compound & space group & system & functional & remark & result \\
\hline
Ir interstitial in a-W$_{64}$B$_{20}$N$_{16}$ & - & atom relaxed after insertion at the largest voids, unweighted mean over sites & r2SCAN & this method missed its lab check; a learned potential made the glass; other atoms move most in some hops; single hops understate the barrier to diffusion & migration barrier of the lowest-energy single hop, relative to its starting site 2.10 eV; transition-state solution energy for the easiest hop, relative to bulk iridium 2.24 eV \\
Mo(110), with half a layer of O in threefold hollows (2×1) & - & 1.12 nm² slab cell & r2SCAN+rVV10 & - & work function Φ 5.17 eV \\
solid Hf(C17H33N2Si2)(Me) (C17H33N2Si2 has SMILES CC(C)(C)[N-][Si](C)(C)c1cc[c-]([Si](C)(C)[N-]C(C)(C)C)c1) & - & molecular crystal, space group P21/c, 4 formula units per primitive cell, hypothetical packing copied from the Zr analogue & r2SCAN-D4//rev-vdW-DF2 & the same calculation in rev-vdW-DF2 missed its lab check on differences between like compounds & sublimation energy at 0 K without ZPE 105.8 kJ mol⁻¹; ΔH$_{sub}$(298 K) estimated as ΔE$_{static}$ − 2RT 100.9 kJ mol⁻¹; D4 dispersion contribution to the static sublimation energy 78.4 kJ mol⁻¹ \\
zinc-blende BP & F-43m & interstitial H, charge +1, no free-carrier scattering & r2SCAN + T-matrix and Boltzmann transport & this method missed its lab check on dopants that give free carriers; rough, as an atom is too loosely held to be harmonic; its structure depends on the supercell's size & κ$_{lat}$(300 K) at a defect concentration of 1×10¹⁷ cm⁻³ 471 W/m·K; phonon thermal conductivity at 300 K and a defect density of 1 × 10¹⁸ cm⁻³ 457 W/m·K; k$_{L}$ (300 K, defect conc. 1e19 cm⁻³) 380 W/m·K; lattice thermal conductivity κ$_{L}$ (300 K, 1e20 defects/cm³) 212 W/m·K; lattice thermal conductivity at 300 K for a defect concentration of 1 × 10²¹ cm⁻³ 87.9 W/m·K \\
H-capped silicon (100)-(2×1) surface, one H on each atom of the dimers & - & reaction Si-H* + AcOH → Si-OAc* + H2 (AcOH = acetic acid), 1.18 nm² supercell, gas pressure 10 Pa & transition-state theory on HSE06-D3(BJ)//r2SCAN+rVV10 & not checked against measurements & 250 °C desorption rate constant of the gaseous product, as log10(k/s⁻¹) 12.6 \\
amorphous Ga-Zn oxide (Ga:Zn = 2:1) & - & Ga atom (bonded to 4 O at 1.80 to 1.87 Å) (the lower in coupling of 2 such), defect-free, quenched sample 1 & LAK on r2SCAN geometries & such values missed their lab check; a learned potential made the glass & nuclear quadrupole coupling constant C_Q of ⁷¹Ga -13.3 MHz \\
gas-phase oxidative-addition pathway from RuCl2(CO)2 + H2 to RuH2Cl2(CO)2 & - & - & ωB97M-V//ωB97X-D3(BJ) & this method missed its lab check on transition metals' reaction enthalpies; a species has a lower, rearranged form & enthalpy of reaction at 298 K -12.1 kJ mol⁻¹; reaction Gibbs free energy (T = 100 °C, p = 1 bar) 32.2 kJ mol⁻¹; reaction Gibbs free energy (T = 200 °C, p = 1 bar) 44.2 kJ mol⁻¹; reaction Gibbs free energy (T = 300 °C, p = 1 bar) 56.4 kJ mol⁻¹; reaction Gibbs free energy (T = 400 °C, p = 1 bar) 68.5 kJ mol⁻¹ \\
P42/nmc tetragonal HfO$_{2}$, In on 6.25% of cation sites, compensating O vacancies on 1.56% of O sites & - & epitaxially strained to the (001) plane of the polar phase at -2% biaxial strain, in its own lowest-energy orientation, single Hf$_{30}$In$_{2}$O$_{63}$ SQS & r2SCAN+rVV10 & the tetragonal cell is distorted, and is tetragonal only on average & mean Bader charge on In atoms 2.00 e; mean Bader charge on Hf atoms 2.73 e; mean Bader charge on O atoms -1.36 e \\